cubic BAs (F-43m), Ti on B's site, neutral, 1 unpaired electron, Ti relaxed off the site, like an interstitial beside a vacancy, 1e20 defects/cm³ by r2SCAN + T-matrix and Boltzmann transport (remark: this method missed its lab check; leaves out scattering by the defect's spin or reorientation; rough, as its electronic state depends on the k-points) => lattice thermal conductivity κ$_{L}$ at 200 K 112 W/mK, lattice thermal conductivity κ$_{L}$ at 400 K 66.7 W/mK, lattice thermal conductivity κ$_{L}$ at 600 K 52.4 W/mK
GaP, In substitutional on Ga, charge state 0, 1×10²⁰ defects per cm³ by r2SCAN + T-matrix and Boltzmann transport (remark: this method missed its lab check) => lattice thermal conductivity κ$_{L}$ at 200 K 76.1 W/mK, lattice thermal conductivity κ$_{L}$ at 400 K 39.4 W/mK, lattice thermal conductivity κ$_{L}$ at 600 K 27.1 W/mK
4H-SiC, Si vacancy, 4H, Si(k) site, q = +2, defect concentration 1×10²⁰ cm⁻³, free-carrier scattering neglected, directionally averaged by PBEsol (partly with r2SCAN force constants) + T-matrix and Boltzmann transport (remark: the same calculation in r2SCAN missed its lab check on dopants that give free carriers; the defect's scattering is probably a little low; the change in the bonds probably reaches beyond the atoms calculated; rough, as its electronic state depends on the k-points; a lower structure may have been missed; this charge state may not be the stable one; sensitive to a small gap between the defect's levels) => lattice thermal conductivity κ$_{L}$ at 200 K 200 W/mK, lattice thermal conductivity κ$_{L}$ at 400 K 101 W/mK, lattice thermal conductivity κ$_{L}$ at 600 K 72.9 W/mK
β-Ga$_{2}$O$_{3}$ (C2/m), interstitial F atom, direction-averaged, q = -1, n$_{def}$ = 1e20 cm⁻³, carrier-phonon scattering not included by PBEsol (partly with r2SCAN force constants) + T-matrix and Boltzmann transport (remark: the same calculation in r2SCAN missed its lab check on dopants that give free carriers; the defect's scattering is probably a little low) => lattice thermal conductivity κ$_{L}$ at 200 K 22.8 W/mK, lattice thermal conductivity κ$_{L}$ at 400 K 11.0 W/mK, lattice thermal conductivity κ$_{L}$ at 600 K 7.33 W/mK
GaAs, Sc substitutional on Ga, charge state 0, 1×10²⁰ defects per cm³ by r2SCAN + T-matrix and Boltzmann transport (remark: this method missed its lab check) => lattice thermal conductivity κ$_{L}$ at 200 K 36.0 W/mK, lattice thermal conductivity κ$_{L}$ at 400 K 20.2 W/mK, lattice thermal conductivity κ$_{L}$ at 600 K 14.0 W/mK
zinc-blende AlAs (F-43m), Ge on As's site, charge -1, no free-carrier scattering, 1e20 defects/cm³ by HSE06 (partly with r2SCAN force constants) + T-matrix and Boltzmann transport (remark: the same calculation in r2SCAN missed its lab check on dopants that give free carriers; the defect's scattering is probably a little low; the change in the bonds probably reaches beyond the atoms calculated) => lattice thermal conductivity κ$_{L}$ at 200 K 130 W/mK, lattice thermal conductivity κ$_{L}$ at 400 K 59.8 W/mK, lattice thermal conductivity κ$_{L}$ at 600 K 37.2 W/mK
C (Fd-3m), Ge on C's site, neutral, 1e20 defects/cm³ by r2SCAN + T-matrix and Boltzmann transport (remark: this method missed its lab check) => lattice thermal conductivity κ$_{L}$ at 200 K 932 W/mK, lattice thermal conductivity κ$_{L}$ at 400 K 508 W/mK, lattice thermal conductivity κ$_{L}$ at 600 K 438 W/mK
Si, substitutional Zn, charge q = 0, 2S = 2, n$_{def}$ = 1×10²⁰ cm⁻³ by r2SCAN + T-matrix and Boltzmann transport (remark: this method missed its lab check; leaves out scattering by the defect's spin or reorientation; rough, as its electronic state depends on the k-points; sensitive to a small gap between the defect's levels) => lattice thermal conductivity κ$_{L}$ at 200 K 101 W/mK, lattice thermal conductivity κ$_{L}$ at 400 K 55.7 W/mK, lattice thermal conductivity κ$_{L}$ at 600 K 39.9 W/mK
BN (F-43m), Si on B's site, charge +1, no free-carrier scattering, 1e20 defects/cm³ by r2SCAN + T-matrix and Boltzmann transport (remark: this method missed its lab check on dopants that give free carriers; the defect's scattering is probably a little low) => lattice thermal conductivity κ$_{L}$ at 200 K 1000 W/mK, lattice thermal conductivity κ$_{L}$ at 400 K 390 W/mK, lattice thermal conductivity κ$_{L}$ at 600 K 300 W/mK
α-Al$_{2}$O$_{3}$, Si substitutional on O, orientationally averaged, 1×10²⁰ cm⁻³ defects in the +4 charge state, Si displaced on relaxation into an interstitial–vacancy-like pair, without phonon–carrier scattering by PBEsol (partly with r2SCAN force constants) + T-matrix and Boltzmann transport (remark: the same calculation in r2SCAN missed its lab check on dopants that give free carriers; the defect's scattering is probably a little low) => lattice thermal conductivity κ$_{L}$ at 200 K 36.1 W/mK, lattice thermal conductivity κ$_{L}$ at 400 K 18.0 W/mK, lattice thermal conductivity κ$_{L}$ at 600 K 12.8 W/mK
rhombohedral ZnInGaO$_{4}$ (R3m), Fe substitutional on Zn, ordered structure, charge state +2, 4 unpaired electrons, phonon-carrier scattering neglected, defect concentration 1×10²⁰ cm⁻³, directionally averaged by HSE06 (partly with r2SCAN force constants) + T-matrix and Boltzmann transport (remark: the same calculation in r2SCAN missed its lab check on dopants that give free carriers; the defect's scattering is probably a little low; leaves out scattering by the defect's spin or reorientation; the real, disordered material conducts heat much less well) => lattice thermal conductivity κ$_{L}$ at 200 K 33.2 W/mK, lattice thermal conductivity κ$_{L}$ at 400 K 15.2 W/mK, lattice thermal conductivity κ$_{L}$ at 600 K 9.97 W/mK
monoclinic HfO$_{2}$ (P2$_{1}$/c), O vacancy, orientation average for 1×10²⁰ neutral defects per cm³ on 3-coordinated O sites by r2SCAN + T-matrix and Boltzmann transport (remark: this method missed its lab check; the host's anharmonic force constants fit less well than usual; a lower structure may have been missed; this charge state may not be the stable one) => lattice thermal conductivity κ$_{L}$ at 200 K 17.5 W/mK, lattice thermal conductivity κ$_{L}$ at 400 K 8.67 W/mK, lattice thermal conductivity κ$_{L}$ at 600 K 5.96 W/mK